With PET-OMAD-S (machine-learned potential), we obtain for Cd5SSe2Te2 in R3m a formation energy per atom of -0.38 eV atom⁻¹. Calculations on CsIF6 in R-3m with PBEsol+D3(BJ) yield a formation energy per atom of -2.04 eV atom⁻¹. Calculations on AlGaPBi in Cc with PBEsol+D3(BJ) yield a formation energy per atom of -0.11 eV atom⁻¹. With MS2, we obtain for NaBaLaBr6 in P3 (remark: doubtful: it includes the strain energy of another functional's geometry) a formation energy per atom of -2.18 eV atom⁻¹.